Compound	System	Theory	Remark	Isotropic HFCC for ¹³C [MHz]	¹³C anisotropic hyperfine parameter b (A∥ = a + 2b) [MHz]	Voronoi atomic spin population ρ [electrons]
4H-SiC	cobalt interstitial (Co$_{\mathrm{i}}$), 4H polytype, charge 0, spin 1/2, about Cs symmetry, nucleus: C with 4 Si at 1.82 to 1.99 Å and 1 Co at 1.98 Å, 1.98 Å from the atom with the most spin, mean of 2 alike	PBEsol on HSE06 geometries	this charge is never the stable one	2.79	7.50	0.084